{"formula": "Ir(cod)(Cp)* + O* → Ir(cyclo-CH2CH2CHCHCH2CHCHCH)(Cp)* + OH* step on Ir(100)", "case": "cod: 1,5-cyclooctadiene", "xc": "rev-vdW-DF2", "remark": "this method missed its lab check", "energy barrier measured from the isolated adsorbed reactants [eV]": 1.51}
{"formula": "Si-N bond-breaking reaction in wet etching of silicon nitride by aqueous F⁻ (cluster model SiF3-N(SiH3)2)", "case": "1 further explicit water, etchant at 1 mol/L, associative path", "xc": "r2SCAN-D4/SMD//B3LYP-D4", "remark": "this method missed its lab check; with so few waters the barrier may be far off; ωB97M-V's Si-N barriers are far below those from measured etch rates", "Gibbs energy of activation at 25 °C taken as the largest increase from the reactants or any preceding minimum [kJ/mol]": 61.7, "common logarithm of the transition-state theory (TST) rate per bond per second in 1 molar etchant at 25 °C": 2.0}
{"formula": "Si52N56H16 supercell representing Si-rich amorphous SiN:H with 13 at% H", "case": "reaction Si-Si + H2 → Si-H + H-Si of one molecule with one Si-Si bond, at one 2.6 Å bond selected for low transition-state energy, attacked Si coordinated by 2 N and 2 Si, leaving Si by 1 N and 3 Si, its other bonds at 109°, 112° and 126° to the breaking bond", "xc": "r2SCAN+rVV10", "remark": "this method missed its lab check on reaction energies; the glass is a bond-switching model", "ΔG of reaction at 25 °C, 1 bar per gas [eV]": 0.39, "ΔG of reaction at 400 °C, 1 bar per gas [eV]": 0.90, "ΔG of reaction at 900 °C, 1 bar per gas [eV]": 1.59}
{"formula": "tetragonal SrTiO3", "sg": "I4/mcm", "case": "Co on Ti's site, charge -1, spin 2, about C1 symmetry, nucleus: O with 1 Ti at 1.87 Å, 1 Co at 2.02 Å and 2 Sr at 2.66 to 2.67 Å, 2.02 Å from the atom with the most spin", "xc": "HSE", "remark": "the ground state is unsure; some of the distortion may be the host's own", "PAW-sphere p spin population of the atom [electrons]": 0.088}
{"formula": "hydroxylated monoclinic HfO2(-111), with 2.3 terminal OH and 2.3 bridging OH per nm², after 4.6 exchanges per nm² of OH for F", "case": "one impact of a neutral 50 eV Ar atom, incident along the normal, aimed at a point 0.1 Å from the highest Hf atom, on a line that passes 1.88 Å from F 0.6 Å above the top and 0.10 Å from Hf 0.4 Å below the top, slab at 0 K", "xc": "RPBE on r2SCAN geometries", "remark": "not checked against measurements; the pseudopotentials make the closest collision's repulsion too high; one trajectory, not a mean; too near zero to tell its sign", "residual energy change ΔE (relaxed slab and departed species at rest minus unperturbed slab and free projectile) [eV]": -0.07}
{"formula": "alpha-quartz SiO2(10-10) carrying 7.6 vicinal silanols per square nanometre", "case": "band of the rock of CH3 bonded to Si (mixed with the antisymmetric Si-C stretch of CH3 bonded to Si; the 2nd highest in wavenumber of 3 such; 2 modes per cell) at the reacting site after the step O-H* + SiMe3(NMe2) → O-SiMe3* + HNMe2, slab model with a cell area of 1.3 nm²", "xc": "GGA-PBEsol", "remark": "not checked against measurements; the product may have lower forms", "out-of-plane IR intensity per cell [km/mol]": 0.6}
{"formula": "HfO4Zr", "sg": "Pc, no. 7", "case": "Sc-on-Hf substitution next to an Al-on-Zr substitution, polar orthorhombic phase, Hf and Zr in alternate (001) planes, charge -1, spin 1/2, about C1 symmetry, nucleus: O with 2 Zr at 2.01 to 2.26 Å and 1 Hf at 2.13 Å, 2.63 Å from the atom with the most spin", "xc": "HSE", "remark": "this charge is never the stable one", "oxygen-17 hyperfine interaction tensor eigenvalue closest to zero [MHz]": -1.59, "¹⁷O A-tensor eigenvalue of intermediate magnitude [MHz]": -1.85, "principal component of A(¹⁷O) with the largest absolute value [MHz]": -32.5, "core correction A1c to the ¹⁷O Fermi-contact hyperfine coupling [MHz]": 8.54}
{"formula": "β-N4Si3", "sg": "P63/m, no. 176", "case": "N vacancy defect next to a Hf-on-Si substitution, N site (3 × Si, 1.73–1.74 Å), q = -3", "xc": "r²SCAN", "remark": "the vacancy's electrons may be shared out unevenly", "N Bader charge (mean of 2 atoms, 3.3 Å from defect centre) [e]": -2.32, "N Bader charge (mean of 2 atoms, 3.4 Å from defect centre) [e]": -2.31, "Si Bader charge (one atom, 3.7 Å from the defect center) [e]": 3.08}
{"formula": "bare W(110)", "case": "N atom (bonded to 3 C, and to W of the surface) of intact adsorbed NEt3, coverage 0.88 per nm²", "xc": "RPBE ΔSCF on r2SCAN+rVV10 geometries", "remark": "its lab check passed, but had no case like this", "N 1s core-level binding energy relative to EF (calibrated against one experimental peak) [eV]": 400.07}
{"formula": "N dangling bond (backed by two Si) with added F near the interface of Si3N4 on the polar faces of GaN", "case": "depth 2.7 Å in a-Si3N4 from interface 1 with the Ga face (0001) of GaN", "xc": "HISS", "remark": "one site in one model; the carrier is trapped on other atoms nearby; the site was built around H, so may be tight; a lower structure may be missing; not checked against measurements", "binding energy Eb referenced to an isolated F atom, positive for a bound state, with the defect charge unchanged at 0 [eV]": 2.14}
{"formula": "Se-doped AlP (F-43m, 3.8×10²⁰ cm⁻³, 1.56% of P sites substituted)", "case": "periodic neutral impurities, r2SCAN lattice of the undoped host, spin-orbit coupling neglected", "xc": "HSE06 on r2SCAN geometries", "remark": "not checked against measurements", "change in VBM energy due to doping, with the host atom cores as reference [eV]": -0.024, "valence-band-edge spectral weight after doping [%]": 98, "Se contribution to the valence band maximum [%]": 0.5, "change in CBM energy due to doping, with the host atom cores as reference [eV]": -0.046, "unfolded weight at the conduction band edge Ec [%]": 99, "atom-projected weight of Se at the conduction band edge EC [%]": 1.2}
{"formula": "a-In–Ga–Zn–O with cation ratio In:Ga:Zn = 1:4:1", "case": "O atom (bonded to 2 Ga and 1 Zn; 3.91 Å from the defect) at an O vacancy holding one H (charge +1; as H on metal; the missing O was bonded to 2 Ga and 1 Zn; nearest metals Ga at 1.9 Å, Ga at 1.9 Å, Zn at 2.3 Å, Zn at 3.6 Å and Zn at 3.7 Å)", "xc": "LAK on r2SCAN geometries", "remark": "such values missed their lab check; a learned potential made the glass", "¹⁷O C_Q [MHz]": 5.39}
{"formula": "H-terminated Ge(110) (one H per top Ge atom) with 4.4 H per nm² additionally adsorbed", "case": "in-plane supercell area: 1.36 nm2", "xc": "r2SCAN+rVV10", "remark": "a rebuilt layer, which a real surface needn't reach", "average Bader charge before modification on lifted surface Ge bonded to 1 added H [e]": 0.31, "average Bader charge after modification on lifted surface Ge bonded to 1 added H [e]": 0.97}
{"formula": "a-In–Ga–Zn–O with cation ratio In:Ga:Zn = 2:3:1", "case": "O atom (neighbours Zn at 1.93 Å (which has 4 O), In at 2.10 Å (5 O), In at 2.16 Å (5 O); 2.26 Å from the defect) at an O vacancy holding one H (charge +1; as H on metal; the missing O was bonded to 2 In and 1 Ga; nearest metals Ga at 1.9 Å, In at 1.9 Å, In at 2.5 Å, Ga at 2.9 Å and Zn at 3.0 Å)", "xc": "HSE06 on r2SCAN geometries", "remark": "such values missed their lab check; a learned potential made the glass", "¹⁷O C_Q [MHz]": 3.30, "electric-field-gradient (EFG) asymmetry η": 0.71}
{"formula": "Si0.75Ge0.25(001) channel strained to Si with HfO2/SiO2 as gate dielectric", "case": "O atom (bonded to 3 Si at 1.77 to 1.89 Å; 2.3 Å from the defect's centre; 1.9 Å into the amorphous SiO2 from the Si0.75Ge0.25/SiO2 interface at the channel's upper face) at a Si dangling bond (backed by one Ge, one O and one Si) with added S (charge +1; at the Si0.75Ge0.25/SiO2 interface at the channel's upper face) in a stack", "xc": "HSE", "remark": "one small model of the interface; the alloy is an ordered stand-in; the defect has rebonded away from its first site", "ground-state intrinsic atomic orbital (IAO) charge on the oxygen atom [e]": -0.83}
{"formula": "dissociation of adsorbed RuO4 into adsorbed RuO3 and O on CO-precovered Ru(0001) (5.9 CO per nm²)", "case": "periodic surface cell of 1.02 square nanometres", "xc": "harmonic transition-state theory on r2SCAN+rVV10//rev-vdW-DF2", "remark": "the same calculation in rev-vdW-DF2 missed its lab check on clean surfaces' barriers; may be too fast, as any rise to the separated fragments isn't counted", "log10 of the reactive sticking probability at 300 °C, assuming no blocking by the layer": 0.0}